DFT results

When GeS2 [#186] is calculated with r²SCAN, the e-ph coupling parameter for 0.1 excess electrons per atom using the r²SCAN functional is 0.51, the Allen-Dynes logarithmic average frequency ωln for n-type doping of 0.1 carriers per atom, calculated with r2SCAN is 22.9 meV, the anisotropic Tc at a doping of 0.1 electrons per atom (r2SCAN) is 3.0 K and the SC transition temperature (r2SCAN, electron-doped, 0.1 e⁻/atom) is 3.1 K.
We ran r²SCAN on Ag2O3 [#43] and found that its e-ph coupling parameter for 0.1 excess electrons per atom using the r²SCAN functional is 0.41, its Allen-Dynes logarithmic average frequency ωln for n-type doping of 0.1 carriers per atom, calculated with r2SCAN is 27.4 meV, its anisotropic Tc at a doping of 0.1 electrons per atom (r2SCAN) is 1.4 K and its SC transition temperature (r2SCAN, electron-doped, 0.1 e⁻/atom) is 1.2 K.